Calculated properties

Rh2CuAl8 [C2/m], (010) surface, 6.8 Å film
functional: DFT (PBEsol)
surface energy γ: 1.33 J m-2

IrNi₅Zn₄ [P4/mmm, #123], (110) facet, slab thickness = 7.4 Å
functional: DFT (r2SCAN)
surface energy γ: 2.06 J m-2

Pt₂AuAg₈ [C2/m, #12], (001) facet, slab thickness = 18.3 Å
functional: PET-OMAD-S (machine-learned potential)
surface energy γ: 1.57 J m-2

uranium trioxide [P2₁2₁2₁, #19], (100) facet, slab thickness = 7.8 Å
functional: SevenNet-l3i5 (machine-learned potential)
surface energy γ: 0.55 J m-2

Mg₂Cd₃S₄Se [R3m, #160], (112̄0) facet, slab thickness = 6.2 Å
functional: DFT-LDA
remark: doubtful: it includes the strain energy of another functional's geometry
surface energy γ: 0.67 J m-2

CuAuSn [I4/mmm, #139], (100) facet, slab thickness = 4.1 Å
functional: hybrid DFT (HSE06)
remark: doubtful: it includes the strain energy of another functional's geometry
surface energy γ: 0.86 J m-2

AgMnO2 [C2/m], (100) surface, 10.7 Å film
functional: TM
remark: not the ground state; doubtful: it includes the strain energy of another functional's geometry
surface energy γ: 0.55 J m-2

SrIrBN [P4/nmm], (100) surface, 16.9 Å film
functional: MACE-MPA-0 (machine-learned potential)
surface energy γ: 1.43 J m-2

TiAu4 [I4/m], (101) surface, 10.1 Å film
functional: hybrid DFT (HSE06)
remark: doubtful: it includes the strain energy of another functional's geometry
surface energy γ: 1.57 J m-2

Ag₉Cu [P4/mmm, #123], (110) facet, slab thickness = 4.1 Å
functional: hybrid DFT (HSE06)
remark: doubtful: it includes the strain energy of another functional's geometry
surface energy γ: 0.90 J m-2

TaOsSb [F-43m], (110) surface, 8.7 Å film
functional: DFT (r2SCAN)
surface energy γ: 2.12 J m-2

SrPdP [I4₁md, #109], (100) facet, slab thickness = 10.5 Å
functional: DFT (r2SCAN)
surface energy γ: 1.10 J m-2

Sc2HfPd3Ge3 [Amm2], (110) surface, 3.7 Å film
functional: DFT (PBEsol)
surface energy γ: 1.89 J m-2

BaRhIn₂ [Cmcm, #63], (001) facet, slab thickness = 12.0 Å
functional: rMS-RPBEl
remark: doubtful: it includes the strain energy of another functional's geometry
surface energy γ: 0.75 J m-2

CaYRhGa [Amm2, #38], (010) facet, slab thickness = 4.0 Å
functional: PET-OMAD-S (machine-learned potential)
surface energy γ: 0.88 J m-2

ScNbN₂ [P6₃/mmc, #194], (112̄0) facet, slab thickness = 6.1 Å
functional: MACE-MPA-0 (machine-learned potential)
surface energy γ: 2.29 J m-2

RuNbO₄ [P4̄2₁m, #113], (100) facet, slab thickness = 9.6 Å
functional: r²SCAN+D3(BJ)-ATM
surface energy γ: 1.64 J m-2

Pd₂Sn [P6̄2m, #189], (101̄0) facet, slab thickness = 6.4 Å
functional: BEEF-vdW
remark: doubtful: it includes the strain energy of another functional's geometry
surface energy γ: 1.13 J m-2

Sc₃Ir₂Co [Cmmm, #65], (010) facet, slab thickness = 6.7 Å
functional: PET-OMat-S (machine-learned potential)
surface energy γ: 1.72 J m-2

nickel monosilicide [Pmmn, #59], (110) facet, slab thickness = 8.8 Å
functional: WC
remark: doubtful: it includes the strain energy of another functional's geometry
surface energy γ: 1.09 J m-2

Rb2KRhF6 [Fm-3m], (110) surface, 9.4 Å film
functional: SevenNet-l3i5+D3(BJ) (machine-learned potential)
surface energy γ: 0.47 J m-2

Hf₂NiZnN [P4/nmm, #129], (100) facet, slab thickness = 6.8 Å
functional: DFT (PBEsol)
surface energy γ: 1.95 J m-2

Au₂In₃ [P6₃/mmc, #194], (0001) facet, slab thickness = 6.6 Å
functional: PET-OMAD-S (machine-learned potential)
surface energy γ: 0.62 J m-2

CdGe₂O₅ [P1̄, #2], (100) facet, slab thickness = 9.7 Å
functional: r²SCAN+D3(BJ)-ATM
surface energy γ: 1.40 J m-2